Computed values

organosilicate glass (SiCOH) with one methyl group to each Si (modelled as Si22C22O33H66), reaction Si-O + HBr → Si-Br + H-O of one molecule with one Si-O bond, at one 1.64 Å bond picked for a low transition state, with the attacked Si bonded to O at 1.62, O at 1.64, O at 1.65 and C at 1.84 Å, and the leaving O to 2 Si at an angle of 127° to the bond by r2SCAN on r2SCAN+rVV10 geometries (remark: not checked against measurements; the glass is a bond-switching model) -> energy of the pre-reaction complex relative to the gas-phase molecule and the bare glass -0.23 eV
non-crystalline SiCN hydrogenated to 39 at.% H (cell formula Si₃₆N₂₂C₂₈H₅₄), reaction Si-H + H2S → Si-SH + H2 of one molecule with one Si-H bond, at one 1.5 Å Si–H bond selected for a low transition-state energy, attacked Si coordinated by 2 H, 1 N and 1 C, leaving H by 1 Si by r2SCAN on r2SCAN+rVV10 geometries (remark: not checked against measurements; the glass is a bond-switching model) -> energy of the pre-reaction complex relative to the gas-phase molecule and the bare glass -0.17 eV